{"formula": "a-In–Ga–Zn–O with cation ratio In:Ga:Zn = 1:1:4", "case": "O atom (bonded to 2 In and 2 Zn; 3.40 Å from the defect) at an O vacancy holding two H (charge +2; as one H on metal and a hydroxyl; the missing O was bonded to 1 In, 1 Ga and 2 Zn; nearest metals Ga at 1.9 Å, Zn at 2.0 Å, In at 2.6 Å, Ga at 3.3 Å and Zn at 3.5 Å)", "xc": "DFT (r2SCAN)", "remark": "such values missed their lab check; a learned potential made the glass; the structure isn't a minimum in HSE06", "C_Q(¹⁷O) [MHz]": 2.89, "EFG tensor asymmetry": 0.23}
{"formula": "titanium diboride", "sg": "P6/mmm", "case": "interstitial Cl (Cl_{i}) diffusion, in the slowest direction, along [001]", "xc": "RPBE + harmonic transition-state theory on rescaled r²SCAN geometries and vibrations", "remark": "not checked against measurements; the barrier for three-dimensional diffusion is at rougher settings; one hop wasn't confirmed by a DFT saddle, so a barrier may be higher; most of the impurity would be trapped at vacancies, so a measured diffusivity would be lower", "log₁₀ D (D in m²/s) at 100 °C": -34.4, "log₁₀ D (D in m²/s) at 400 °C": -21.8, "log₁₀ D (D in m²/s) at 800 °C": -15.9, "effective activation energy of diffusivity, −kB d(ln D)/d(1/T), at 400 °C [eV]": 2.09, "base-10 logarithm of the Arrhenius prefactor for diffusion in m²/s at 400 °C": -6.1}
{"formula": "the reaction SiH4* → SiH3* + H* on Si-terminated tetragonal MoSi2(112) precovered with 1.8 C6H6 per nm²", "case": "1.65 nm² cell", "xc": "optB88-vdW//rev-vdW-DF2", "remark": "the same calculation in rev-vdW-DF2 missed its lab check on clean surfaces' barriers; the clean surface's cell may differ in width; it binds differently on the clean surface", "transition-state energy relative to that on the clean surface, both referenced to the gas phase [eV]": -0.11}
{"formula": "homogeneous gas-phase protolytic reaction between SiHCl2NH2 and NH3 producing SiHCl(NH2)2 and HCl", "xc": "ωB97M-V//ωB97X-D3(BJ)", "remark": "this method missed its lab check on activation energies; the saddle lies below the separated products", "Δ‡H at 298 K (singlet PES, referenced to separated reactants) [kJ/mol]": 17.7}
{"formula": "clean β-Si3N4(0001) surface", "case": "N atom (in C8H21N2Si; bonded to 2 C and Si, and to Si of the surface) of reacted SiH2(NEt2)2 (split into C8H21N2Si (on N and Si) and H (on Si)), coverage 0.67 per nm²", "xc": "HSE06 ΔSCF on r²SCAN+rVV10 geometries", "remark": "its lab check passed, but had no case like this; the surface is metastable, as it has a lower form; other products may be lower", "EB(N 1s) (adsorbate-free surface E_vac = 0, calibrated to one experimental line) [eV]": 405.99, "ΔBE(N 1s) vs. the substrate peak [eV]": 3.34}
{"formula": "pristine monoclinic HfO2(001)", "case": "etch step *HfCl + HCl(g) → *HfCl-Cl + H (on 1 O), where Cl is shared with Hf (HCl splitting its H-Cl bond; once the site has reacted with 1 HCl), 1.06 nm² cell", "xc": "transition-state theory on RPBE//r²SCAN+rVV10", "remark": "not checked against measurements; the surface is metastable, as it has a lower form", "log10 of the reaction rate per free site (s⁻¹) from the gas at 1 Torr and 25 °C": -5.5, "log10 of the reaction rate per free site (s⁻¹) from the gas at 1 Torr and 250 °C": -2.1, "log10 of the reaction rate per free site (s⁻¹) from the gas at 1 Torr and 600 °C": -0.3}
{"formula": "4H-SiC", "sg": "P63mc", "case": "Cl on C's site next to P on Si's site, 4H polytype, charge +1, spin 1/2, on the hexagonal site of C and the hexagonal site of Si, about Cs symmetry, nucleus: P with 3 C at 1.81 Å and 3 Si at 2.47 Å, part of the defect, 4.25 Å from the atom with the most spin", "xc": "DD-PBE0 on HSE06 geometries", "remark": "rough, as it's sensitive to the k-mesh; the isotropic part lacks core polarization", "³¹P isotropic hyperfine interaction a_iso [MHz]": 7.65, "³¹P anisotropic hyperfine coupling constant b (A∥ = a + 2b) [MHz]": 0.14}
{"formula": "β-Ga2O3", "sg": "C2/m", "case": "Te on O's site, charge +1, spin 1/2, on the O site with 3 Ga at a mean 1.91 Å, about Cs symmetry, nucleus: Ga with 3 O at 1.82 to 1.83 Å and 1 Te at 2.51 Å, 2.51 Å from the atom with the most spin", "xc": "hybrid DFT (HSE06)", "remark": "this charge is never the stable one; the isotropic part lacks core polarization", "⁶⁹Ga principal hyperfine coupling constant (smallest in magnitude) [MHz]": -28.5, "intermediate-magnitude principal value of the ⁶⁹Ga hyperfine tensor [MHz]": -29.6, "largest-magnitude principal value of the ⁶⁹Ga hyperfine tensor [MHz]": -31.1}